* intermediate in the aqueous cleavage of the Si-H bond of SiH2(SiH3)-H (a cluster model of silicon) by water (helped by NH3), 3 further explicit waters, etchant at 1 mol/L, associative path; at this point: adduct: ωB97M-V/SMD//B3LYP-D4 Si-H Wiberg bond order (bond to the leaving group) 0.91, intrinsic atomic orbital charge on the central Si 0.53 e, intrinsic atomic orbital charge on the leaving H -0.19 e, Si-O Wiberg bond order (new bond) 0.33
* intermediate in the aqueous cleavage of the Si-H bond of SiF3-H by acid hydrolysis with H3O⁺, 3 further explicit waters, etchant at 1 mol/L, associative path; at this point: adduct: ωB97M-V/SMD//B3LYP-D4 Si-H Wiberg bond order (bond to the leaving group) 0.80, intrinsic atomic orbital charge on the central Si 1.74 e, intrinsic atomic orbital charge on the leaving H -0.27 e